First-principles data

According to DFT (r2SCAN), an O atom (bonded to 2 In, 1 Ga and 1 Zn; 3.07 Å from the defect) at interstitial H (charge -1; as H on metal; nearest metals Ga at 1.6 Å, Zn at 1.8 Å, Zn at 2.9 Å, Ga at 3.1 Å and Zn at 3.5 Å) in amorphous InGaZnO4 (remark: not checked against measurements; a learned potential made the glass; usually not the lowest form at this charge; includes a lasting rearrangement of the glass; without the cell's charged background, about 0.2 eV higher per unit of positive charge; with the core hole its sign may differ) has an O 1s XPS binding energy shift (initial-state approximation) referenced to the mean of all O sites in the defect-free film of -0.28 eV and an initial-state O 1s core-level binding energy shift relative to the same atom in the defect-free structure of 0.06 eV.